(101) surface of α-cristobalite SiO2 with 4.9 Q³ silanols/nm², band of the O-H stretch of weakly hydrogen-bonded OH bonded to Si (the lower in wavenumber of 2 such; one mode per cell) at the reacting site before the step Hf-O-H* + AlMe3 → Hf-O-AlMe2* + CH4 (earlier: HfCl4 binds at O-H and loses Cl as HCl, then H2O replaces the grafted group's Cl with OH, releasing HCl (three times)), 1.6 nm² supercell
functional: DFT (PBEsol)
average bond length for the stretching mode: 0.985 Å